RbCrSnSe4 (space group P1), P1 ordered phase, 56% dissimilar pairs; r²SCAN; largest single-site spin moment (m_max) 3.144 μB; energy relative to the Pm ordering -8.742 meV per atom
BaFe4O7 (space group P63/m), uniaxial strain ∥ [1-100]: +2.25%, transverse dimensions constant; HSE (remark: not the ground state); largest single-site spin moment (m_max) 4.214 μB; energy relative to the unstrained structure 4.450 meV per atom; uniaxial stress (tension positive) 4.595 GPa
Cu4CoSn2S7 (space group C2); GGA-PBEsol (remark: not the ground state); largest single-site spin moment (m_max) 1.902 μB
C6H16CoN10O8 (space group P-1), +2.4% biaxial strain in the (001) plane; r2SCAN0; largest single-site spin moment (m_max) 2.796 μB